* ordered BiSe1.75S0.25 [Cm, monoclinic]: optB88-vdW (remark: doubtful: the differences between the cells may be largely numerical noise or rounding) CBM effective mass 0.21 m_e